diffusion of the pair of substitutional P and a vacancy on Ni sites along the Σ3 (112)[1-10] symmetric tilt grain boundary in CsCl-type NiAl | DFT (r2SCAN) (remark: not checked against measurements; a path might leave an antisite behind; a lower path may exist) | energy barrier to migration along [11-1]: 2.87 eV
4H-SiC (P63mc), C on Si's site next to F on C's site, 4H polytype, charge +2, spin 1/2, on the hexagonal site of Si and the quasi-cubic site of C, about Cs symmetry, nucleus: C with 1 C at 1.56 Å and 3 Si at 1.92 to 1.94 Å, 1.56 Å from the atom with the most spin, mean of 2 alike | PBEsol on HSE06 geometries | A_iso(¹³C): -13.1 MHz | axial component b of the carbon-13 hyperfine tensor (A∥ = a + 2b): 2.21 MHz | Voronoi spin population of the atom: 0.027 electrons
α-cristobalite SiO2(101) slab bearing 4.9 single silanols (≡Si-OH) per square nanometer of surface, band of the antisymmetric C-H stretch of CH3 bonded to C (6 modes per cell) at the reacting site after the step O-H* + Hf(OEt)4 → O-Hf(OEt)3* + EtOH, lateral cell size 1.6 nm² | r²SCAN+rVV10 (remark: such values missed their lab check in r2SCAN+rVV10; the product may have lower forms) | harmonic wave number of the lowest-energy mode in the band: 3083 1/cm | harmonic vibrational frequency of the band's highest mode: 3107 1/cm
P substituting for Ru in amorphous Ru50Zr50, arithmetic mean over sites | PBEsol on r²SCAN geometries (remark: not checked against measurements; a learned potential made the glass) | substitution energy with bulk P and bulk Ru as reference states: -1.65 eV